First-principles data

1. orthorhombic CrNbSn4 (1 1 1) (F222, orthorhombic): PBEsol surface energy 1.12 J/m²
2. TiVGa (P63/mmc), (10-13) surface: PBEsol surface energy 2.36 J/m²
3. tetragonal InLiTe4Zn2 (1 0 2) (I-42m, tetragonal): r2SCAN surface energy 0.33 J/m²
4. rhombohedral cadmium tin arsenide (10-14) (R-3m, rhombohedral): r2SCAN+rVV10 surface energy 0.58 J/m²
5. BaHgSnTe4 (I222), (121) surface: r2SCAN+rVV10 surface energy 0.37 J/m²
6. SbO2F (P21/c), (100) surface: r2SCAN surface energy 0.04 J/m²
7. hexagonal tantalum nitride (21-30) (P-62m, hexagonal): r2SCAN surface energy 3.07 J/m²
8. tetragonal PbPd8 (4 1 1) (I4/mmm, tetragonal): r2SCAN surface energy 1.45 J/m²
9. RuCuZn2 (Cmcm), (001) surface: r2SCAN surface energy 1.73 J/m²
10. Bi2Sb2TeSe5 (P21/m), (20-1) surface: r2SCAN+rVV10 surface energy 0.30 J/m²
11. CsCl-type strontium telluride (1 0 0) (Pm-3m, cubic): r2SCAN+rVV10 (remark: perhaps lowered by a distortion) surface energy 0.56 J/m²
12. tetragonal O11Pb9Ti (2 1 2) (P4, tetragonal): r2SCAN+rVV10 surface energy 0.46 J/m²
13. orthorhombic CrGdNiSi4Sm (1 0 2) (Pmmn, orthorhombic): r2SCAN surface energy 1.58 J/m²
14. tetragonal Fe2Ga4Li (2 1 1) (I4/mmm, tetragonal): r2SCAN surface energy 1.13 J/m²
15. BaZnGe (P63/mmc), (11-24) surface: r2SCAN surface energy 0.72 J/m²
16. rhombohedral BLiO4Si (11-20) (R3, rhombohedral): r2SCAN surface energy 1.06 J/m²
17. tetragonal Cs2FI (2 1 1) (P4/nmm, tetragonal): r2SCAN surface energy 0.16 J/m²
18. Ni2Pd3 (P4/nmm), (102) surface: PBEsol surface energy 2.06 J/m²
19. monoclinic As14Cs8MoS4 (1 1 0) (C2, monoclinic): r2SCAN+rVV10 surface energy 0.18 J/m²
20. rhombohedral AlCo3FeGaScTi (0001) (R3m, rhombohedral): r2SCAN surface energy 2.01 J/m²
21. hexagonal BeFe6Si (30-31) (P-6m2, hexagonal): r2SCAN surface energy 2.20 J/m²
22. orthorhombic K3MoN3 (1 0 0) (Cmcm, orthorhombic): r2SCAN surface energy 0.72 J/m²
23. Al4Ge3SiSe4 (Pm), (001) surface: r2SCAN+rVV10 surface energy 0.12 J/m²
24. rhombohedral Fe3Lu (02-21) (R-3m, rhombohedral): r2SCAN surface energy 1.90 J/m²